Calculated properties

According to r2SCAN on r2SCAN+rVV10 geometries, a surface Zr atom (bonded to 6 O, and to C of the adsorbate; 1.6 Å below the adsorbate-free surface's top heavy atom) beside intact adsorbed Pt(MeCp)Me3 on monoclinic ZrO2(-111) hydroxylated to 4.5 bridged OH groups/nm² (0.75 nm⁻² coverage) has a Bader effective charge of zirconium in the ground state of 2.62 e and an atoms-in-molecules (AIM) charge on Zr with the core vacancy present and its charge counted of 2.65 e.